DFT results

LDA on r2SCAN+rVV10 geometries predicts that a free-standing rutile (P42/mnm) TiO<sub>2</sub>(001) slab with 10 cation layers (biaxially strained by +2%, no adsorbates) (remark: not checked against measurements; these methods wrongly put other TiO2 phases below rutile) has an energy relative to the bulk rutile (P42/mnm) phase without strain of 473.8 meV per cation and an energy of the equally strained crystal that it was cut from relative to the bulk rutile (P42/mnm) phase without strain of 49.3 meV per cation.